Computed values

gaseous CaH2 by PBE0-D3(BJ) => interatomic distance between the central calcium atom and the hydrogen atom of the ligand 2.018 Å, IAO net atomic charge on the central calcium atom 1.49 e, q_Bader(Ca), central atom 1.53 e